Computed values

Cd3CrO6Rh (#167) by PBE+U => max. atomic spin moment m_s 2.930 μB
CGa2LuNi2 (#139) by DFT (PBE) => density of states within about 0.2 eV of the Fermi energy 0.461 states/eV per atom, orientationally averaged unscreened plasma frequency 4.089 eV, Drude plasma frequency for light polarized in the basal plane 3.934 eV, bare c-axis plasma frequency ω_p,c 4.381 eV, bulk resistivity × MFP, directional mean 14.12 10⁻¹⁶ Ω m², basal-plane ρλ 15.83 10⁻¹⁶ Ω m²
wurtzite CdS (#186) by DFT-LDA (remark: doubtful) => one-third of the trace of the high-frequency dielectric tensor 6.737 [expt.: electronic permittivity 5.27 (298 K)]
AsBrW, 2D form, in-plane ε_xx = ε_yy = +2% by r2SCAN meta-GGA (remark: without LO-TO splitting) => highest phonon wavenumber at q = 0 (without LO–TO splitting) 271 cm-1